BaCaSn (Pnma), (010) surface, 7.9 Å film | DFT (PBEsol) | conduction band minimum below the vacuum level: 3.0 eV